Calculated properties

At the HSE06 on r²SCAN geometries level, an O atom (bonded to 2 Ga and 1 Zn at 1.84 to 1.99 Å) in melt-quenched amorphous InGaZnO4 (quench rate 270 K/ps) (pristine structure from quench run 8) (remark: such values missed their lab check; a learned potential made the glass) shows a nuclear quadrupole coupling constant C_Q of ¹⁷O of 4.51 MHz.